| formula | space group | theory | enthalpy of formation [eV per atom] |
|---|---|---|---|
| sodium silver oxide (Na$_{3}$AgO$_{2}$) | No. 72 | DFT (PBE) | -1.03 |